a single Ge adatom on Ni(100)
functional: RPBE
shortest interatomic distance to Ni at the equilibrium adsorption site (lowest in energy): 2.38 Å
height above the topmost atom of the clean surface at the most stable adsorption site: 1.59 Å
Bader charge at the most stable site: 0.16 e
magnitude of the Hirshfeld atomic spin population N↑ − N↓ of the adatom at the minimum-energy site: 0.08 Bohr magnetons